Simulation summary

Al adatom on monolayer 1H-MoS₂ (free-standing, one S vacancy in the upper face) under 2% biaxial tension, relaxed adsorption geometry, approach from above, periodic sheet of 80 atoms | HSE06+rVV10 on r2SCAN+rVV10 geometries | energy of the highest occupied state referenced to the atom-side vacuum level -6.20 eV | bottom empty electronic level, measured from the vacuum level on the side where the atom sits -4.90 eV
the reaction RuCp2* + H* → Ru(Cp)* + CpH* on Ru(10-11) | r2SCAN+rVV10//rev-vdW-DF2 (remark: this method puts whole depositions too far uphill) | ΔE_rxn (species adsorbed separately) -2.52 eV
Si–C bond hydrolysis of the low-k SiCOH model cluster Si(OSiH₃)₃-CH₃ in liquid water, 3 additional explicit water molecules, pure water, associative pathway, not the lowest one found | ωB97M-V/C-PCM//B3LYP-D4 (remark: this method missed its lab check) | Gibbs energy of activation at 25 °C taken as the largest increase from the reactants or any preceding minimum 218.1 kJ/mol
isolated Ge⁰–Ag⁰ atom pair, most stable electronic state found within the spin-unrestricted approach | scalar-relativistic r2SCAN | Nα − Nβ at R = 2.2 Å 1
the fcc Al(111) / 7 atomic planes of Ti-terminated rock-salt TiN(111) / fcc Al(111) junction, listed from the bottom up, strained by up to 3.7%, close-packed rows parallel, the two leads twinned | r2SCAN + Landauer transport (remark: this method missed its lab check on sharp joins of pure metals; an idealized interface) | ASR (area-specific resistance) 7.97 fΩ m² | average probability of electron reflection 91.4 % | area-normalized Landauer conductance 0.1147 ×10¹⁵ S/m²
the reaction AlCl2* → AlCl* + Cl* on Cu(111) | RPBE//rev-vdW-DF2 | forward barrier Ea,fwd, referenced to the adsorbed reactant 0.41 eV
La-doped polar orthorhombic ZrO₂ (Pca2₁) with La on 6.25% of cation sites and charge-compensating vacancies on 1.56% of O sites, single-domain (001) epitaxial film at 0% in-plane biaxial strain, single Zr₃₀La₂O₆₃ SQS, 1 ∥ long axis, 3 ∥ polarization defined relative to the fluorite phase | r2SCAN (remark: not checked against measurements) | C11 318 GPa | C22 351 GPa | C33 356 GPa | C23 120 GPa | C13 98 GPa | C12 123 GPa
amorphous In-Ga-Zn oxide (In:Ga:Zn = 1:1:2), In atom (bonded to 6 O at 2.04 to 2.26 Å), defect-free, quenched sample 1 | LAK on r2SCAN geometries (remark: such values missed their lab check, which had only other elements; a learned potential made the glass) | ¹¹⁵In C_Q -157 MHz
reaction [Ni(H₂O)₆]²⁺ + C₃H₄N₂ ⇌ [Ni(C₃H₄N₂)(H₂O)₅]²⁺ + H₂O in aqueous solution, ligand, in any protonation state: imidazole | ωB97M-V/SMD//B3LYP-D4 with no outer waters (remark: this method missed its lab check; the method's mean absolute error on like measurements is 8.1 log units) | lg K for complex formation at 25 °C 5.5 | standard-state reaction Gibbs free energy (25 °C) -31.7 kJ/mol
gas-phase abstraction MoO2(acac)2 + H → MoO2(CH3C(O)CHC(CH2)O)(acac) + H2, acac: acetylacetonate | r2SCAN-D4//ωB97X-D3(BJ) (remark: the same calculation in ωB97M-V missed its lab check on transition metals' reaction enthalpies) | enthalpy of reaction at 298 K -61.0 kJ/mol
bare TiN(100), MoO2Cl2 adsorbed on a full inhibitor layer of pivalic acid (bound by tBuCOOH → C5H9O2* + ½ H2; 3.9 per nm²), 1.78 nm² cell | r2SCAN+rVV10 (remark: the adsorbed precursor is ionized, so this holds only at about one per cell; the reference layer relaxed to a lower form) | minimum Mo(molecule)–H(inhibitor) distance 3.19 Å | precursor Mo height above the top non-hydrogen atom of the undisturbed layer 2.7 Å | net molecular charge in the adsorbed state (Bader partitioning) -0.41 e
amorphous SiO2 with 4.1 OH per nm², etch step (*O)3Si(OH) + HF(g) → (*O)2SiF(OH) + *OH (HF breaking the Si-O back bond), at a site where one Si atom starts bonded to O at 1.59, O at 1.61, O at 1.64, O at 1.65 Å, 1.45 nm² cell | r2SCAN+rVV10 (remark: one patch of a glass that a learned potential made; one site of one small amorphous model; the surface is metastable, as it has a lower form) | product-state length of the new Si-F bond 1.59 Å | product-state length of the new O-H bond 0.96 Å
Ba dopant on the Al sublattice at the (101̄0)-plane 180° domain wall in wurtzite AlN, IDB*-type inversion domain wall (zigzag), defect in the -1 charge state, areal defect density 1/93 Å⁻², flat-wall migration | PBEsol on r2SCAN+rVV10 geometries (remark: not checked against measurements) | barrier to domain-wall motion in the defect-free reference, same wall area 2.868 eV
8-cation-layer α-Al₂O₃(0001) slab (corundum, R3̄c) in vacuum, 1 O replaced with 1 NH per face per 20 Å² surface unit cell, indices based on a 4.8 × 4.8 × 13.0 Å unit cell | LDA on r2SCAN+rVV10 geometries (remark: not checked against measurements) | surface energy σ (mean of both faces, relative to the crystal and free NH3 and H2O at 0 K) 3.15 J m⁻² | energy relative to the bulk α (corundum, R-3c) phase and free NH3 and H2O at 0 K 480.6 meV per cation | reaction energy relative to the bare film per O replaced by NH, with NH₃ consumed and H₂O released (negative if favorable) 1.374 eV
gas-phase abstraction Rh(cod)Cp + H → Rh(cyclo[CH2CH2CHCHCH2CHCHCH])Cp + H2, cod: 1,5-cyclooctadiene | ωB97X-D3(BJ) | entropy change of the reaction at 298 K and 1 bar 26.9 J/(mol K) | zero-point energy correction to the reaction enthalpy -11.1 kJ/mol
amorphous Si₃N₄ with 4.3 NH₂ and 4.3 NH per 100 Å² of surface, reaction NH2* + benzaldehyde → N=C7H6* + H2O, supercell area 1.16 nm², p_gas = 10 Pa | transition-state theory on rev-vdW-DF2//r2SCAN+rVV10 (remark: this method missed its lab check on sticking probabilities; its edge-sharing tetrahedra may be unusually reactive; one patch of a glass that a learned potential made; the saddle may be that of another motion; the slab has a lower form; with estimated vibrations) | log10(r_net / s⁻¹) per site at 150 °C, competing reactions neglected -13.3 | log10(r_net / s⁻¹) per site at 250 °C, competing reactions neglected -11.4 | log10(r_net / s⁻¹) per site at 350 °C, competing reactions neglected -10.1 | log10(r_net / s⁻¹) per site at 450 °C, competing reactions neglected -9.1